Calculated properties

vdW-DF3-opt1 predicts that Ti6C5 in No. 12 has a density of states within about 0.4 eV of the Fermi energy of 0.317 states/eV per atom.
r2SCAN+rVV10 gives SnTi2HfS8 in No. 12 a density of states within about 0.4 eV of the Fermi energy of 0.122 states/eV per atom.
mBEEF predicts that a Si_Ga center (9-fold site) in GaMg2 in No. 159 (on 1 of 18 sublattice sites) (remark: doubtful: the cells may differ in a second way, such as a distortion that only some of them made, so their differences needn't come from the stated change) has a density of states within about 0.4 eV of the Fermi energy of 0.324 states/eV per atom.
r2SCAN+SOC predicts that Nb2ZrHfN4 in No. 187 has a density of states within about 0.4 eV of the Fermi energy of 0.363 states/eV per atom.
r2SCAN predicts that a neutral Sc vacancy in Sc2ZrIr9 in P4/mmm (24-atom cell) has a density of states within about 0.4 eV of the Fermi energy of 0.818 states/eV per atom.
r2SCAN+SOC gives a v_Ga^0 center in GaHfS in No. 129 (24-atom supercell) a density of states within about 0.4 eV of the Fermi energy of 0.292 states/eV per atom.
HSE06 predicts that Co6V7 in No. 166 has a density of states within about 0.4 eV of the Fermi energy of 0.710 states/eV per atom.
LDA predicts that RuTaK2O6 in No. 225 (remark: not the ground state) has a density of states within about 0.4 eV of the Fermi energy of 0.433 states/eV per atom, a spin polarization around the Fermi energy of 11.45 % and a max. atomic spin moment ms of 0.764 Bohr magnetons.
HSE06 predicts that a B_i^0 center in GaTi3N2 in No. 194 (48-atom supercell) has a density of states within about 0.4 eV of the Fermi energy of 0.332 states/eV per atom.
r2SCAN predicts that a Si_As center (next to 6 Zr) in ZrHfSbAs in No. 164 (on 1 of 8 sublattice sites) has a density of states within about 0.4 eV of the Fermi energy of 0.329 states/eV per atom.
PBEsol predicts that a neutral B vacancy (site 3 of 3) in Mo2Ir3B5 in Imm2 (50-atom cell) has a density of states within about 0.4 eV of the Fermi energy of 0.358 states/eV per atom.
r2SCAN+rVV10 predicts that a Pd_Pt^0 center in PdPtCo3 in No. 160 (35-atom supercell) has a density of states within about 0.4 eV of the Fermi energy of 0.893 states/eV per atom, a spin polarization around the Fermi energy of -67.45 %, a total spin moment ms of the cell of 44.47 Bohr magnetons and a max. atomic spin moment ms of 2.118 Bohr magnetons.
r2SCAN gives a Zr_Y center (13-fold site) in Y2Mg in No. 123 (on 1 of 16 sublattice sites) a density of states within about 0.4 eV of the Fermi energy of 1.191 states/eV per atom.
r2SCAN predicts that an Al_Zn center in GaZnAg in No. 107 (on 1 of 9 sublattice sites) has a density of states within about 0.4 eV of the Fermi energy of 0.236 states/eV per atom.
r2SCAN gives a Li_Pd center (site 1 of 7) in Au3Pd13 in No. 38 (on 1 of 26 sublattice sites) a density of states within about 0.4 eV of the Fermi energy of 1.331 states/eV per atom.
r2SCAN gives a neutral O vacancy (next to 2 Fe) in Ba3Fe2PbO9 in P-3m1 (30-atom cell) a density of states within about 0.4 eV of the Fermi energy of 0.082 states/eV per atom, a spin polarization around the Fermi energy of 60.53 %, a total spin moment ms of the cell of 18 Bohr magnetons and a max. atomic spin moment ms of 3.600 Bohr magnetons.
r2SCAN+D3(BJ) gives a neutral V-on-Mo antisite in MoVS2Se2 in P-6m2 (24-atom cell) a density of states within about 0.4 eV of the Fermi energy of 0.395 states/eV per atom, a spin polarization around the Fermi energy of -27.40 %, a total spin moment ms of the cell of 4.493 Bohr magnetons and a max. atomic spin moment ms of 1.040 Bohr magnetons.
LDA gives Pt substituting for Zr (3-fold site) in hexagonal ZrO in P-62m (16.7% Pt) a density of states within about 0.4 eV of the Fermi energy of 0.416 states/eV per atom.
r2SCAN+SOC predicts that an Ir_Si^0 center in Ir2SrSi2 in No. 139 (45-atom supercell) has a density of states within about 0.4 eV of the Fermi energy of 0.344 states/eV per atom.
HSE12 predicts that a v_S^0 center (site 1 of 3) in Sn4S3Se2Te3 in No. 156 (36-atom supercell) has a density of states within about 0.4 eV of the Fermi energy of 0.110 states/eV per atom.
r2SCAN+SOC gives Al6Au2Ba2Si3 in No. 107 a density of states within about 0.4 eV of the Fermi energy of 0.297 states/eV per atom.
r2SCAN+SOC gives Sc8As3PTe3 in No. 166 a density of states within about 0.4 eV of the Fermi energy of 0.540 states/eV per atom.
r2SCAN predicts that a Li_Si center in Ni2HfSi2 in No. 139 (doped with 10% lithium) has a density of states within about 0.4 eV of the Fermi energy of 0.572 states/eV per atom.
HSE06 gives a v_Ba^0 center in ScBaB2O6 in No. 148 (40-atom supercell) a density of states within about 0.4 eV of the Fermi energy of 0.379 states/eV per atom.